Computed values

DFT-HSE06 predicts that O on C's site next to O on C's site in C (space group Fd-3m) (charge -1, spin 1/2, about Cs symmetry, nucleus: C with 3 C at 1.48 to 1.49 Å, with the most spin) has a principal ¹³C hyperfine coupling constant of smallest magnitude of 114 MHz, an A(¹³C) principal value (second largest in magnitude) of 114 MHz, an A(¹³C) principal value (largest in magnitude) of 337 MHz and a core contribution to A_iso(¹³C) of -88.4 MHz.